Simulation summary

Q: What does r²SCAN+U give for monoclinic OsPaFeO₆ (C2/c)?
A: The mh* at 18° from [101] is 2.8 mₑ, the mh* at 8° from [101̄] is 10 mₑ and the effective mass of holes in the b direction is 24 mₑ.

Task: estimate the r²SCAN+U+rVV10 result for monoclinic V₂RbCs₃Br₉ (C2/m).
Answer: mh* at 5° from [101] 12 mₑ and mh* at 8° from [101̄] 49 mₑ

Q: What does r²SCAN+rVV10 give for NaAgPb2Cl6 (R3)?
A: The mh (∥ ab) is 18 mₑ and the hole effective mass along the c axis is 7.9 mₑ.

Task: estimate the r²SCAN+U result for Rb2Co3F8 (C2/m).
Answer: hole mass 3° off the c-axis 8.8 mₑ, effective mass of holes in the b direction 11 mₑ and mh at 3° to the (100) plane normal 48 mₑ